nickel silicide (Ni2Si) in Pnma, #62, O at an interstitial site (O_{i}) by r²SCAN (remark: not checked against measurements) → formation energy relative to that of O's most stable site (extreme Ni-rich limit, where a native defect costs no energy) 0.33 eV
Nb in Im-3m, #229, vacancy–O complex (Vac_{Nb}–O_{i}) by RPBE (remark: not checked against measurements) → formation energy relative to that of O's most stable site 1.88 eV
Al-Mo compound Al8Mo3 in C2/m, #12, vacancy–O complex (Vac_{Mo}–O_{i}), Mo vacancy at Wyckoff 2a, monoclinic cell with β = 101° by r²SCAN (remark: not checked against measurements) → formation energy relative to that of O's most stable site (extreme Al-rich limit, where a native defect costs no energy) 0.00 eV, formation energy relative to that of O's most stable site (extreme Mo-rich limit, where a native defect costs no energy) 1.26 eV, formation energy relative to that of O's most stable site (chemical potentials midway between their two extremes) 0.00 eV
Al-Sc compound Al3Sc in Pm-3m, #221, vacancy–O complex (Vac_{Al}–O_{i}), in a hole beside the vacant site by r²SCAN (remark: not checked against measurements) → formation energy relative to that of O's most stable site (extreme Al-rich limit, where a native defect costs no energy) 1.51 eV, formation energy relative to that of O's most stable site (extreme Sc-rich limit, where a native defect costs no energy) 0.43 eV, formation energy relative to that of O's most stable site (chemical potentials midway between their two extremes) 0.86 eV
Al5W in P6322, interstitial O next to a vacancy of Al, vacancy on the 2b Al site, in a hole beside the vacant site by RPBE (remark: not checked against measurements) → formation energy relative to that of O's most stable site (extreme Al-rich limit, where a native defect costs no energy) 1.50 eV, formation energy relative to that of O's most stable site (extreme W-rich limit, where a native defect costs no energy) 1.02 eV, formation energy relative to that of O's most stable site (chemical potentials midway between their two extremes) 1.26 eV